Cl1 Cu1 In2 Se3 in #1, neutral In vacancy defect (Vac$_{\mathrm{In}}$) (site 2 of 2), 35-atom cell
functional: PBEsol
theoretical max. energy gap near E$_F$: 0.425 eV
theoretical energy separation between the highest filled and lowest empty states: 0.168 eV

wolframite-type InVO4 in P2/c, Hf substituting for V, 1 in 4
functional: DD-RSH-CAM
theoretical max. energy gap near E$_F$: 2.729 eV
theoretical energy separation between the highest filled and lowest empty states: 2.729 eV
total spin moment per cell: 1 μB
largest single-site spin moment (m$_{max}$): 0.534 μB